Calculated properties

Within GGA-PBE, Ge2COS (Cc) (+1.5% biaxial strain in the (001) plane, other dimensions held) is found to have a mean distance to the nearest neighbour of 1.924 Å, a shortest distance from C to its first shell of neighbours of 1.878 Å and a longest distance from C to its first shell of neighbours of 1.896 Å.